{"compound": "CrHfTaO₆", "space_group": "P4₂nm, no. 102", "method": "r2SCAN+U", "d(log moment)/d(log volume)": 0.22, "bulk modulus B [GPa]": 228}
{"compound": "TiCo₃Al₂", "space_group": "Cmmm, no. 65", "method": "r2SCAN", "d(log moment)/d(log volume)": 2.31, "bulk modulus B [GPa]": 172}
{"compound": "Sc₂FeCo₂", "space_group": "Immm, no. 71", "method": "r2SCAN", "d(log moment)/d(log volume)": 1.17, "bulk modulus B [GPa]": 114}
{"compound": "CrPd₆Au₅", "space_group": "P2/m, no. 10", "method": "r2SCAN", "d(log moment)/d(log volume)": 0.46, "bulk modulus B [GPa]": 165}
{"compound": "La₃AuC", "space_group": "C2/m, no. 12", "method": "r2SCAN", "d(log moment)/d(log volume)": 2.76, "bulk modulus B [GPa]": 46.5}
{"compound": "CrTeSe", "space_group": "P21/m", "method": "r2SCAN+rVV10", "d(log moment)/d(log volume)": 0.42, "bulk modulus B [GPa]": 38.7}
{"compound": "MgVZn₆", "space_group": "P4/mmm, no. 123", "method": "r2SCAN", "d(log moment)/d(log volume)": 1.09, "bulk modulus B [GPa]": 86.0}
{"compound": "VW2B4", "space_group": "Immm", "method": "r2SCAN", "d(log moment)/d(log volume)": 8.98, "bulk modulus B [GPa]": 324}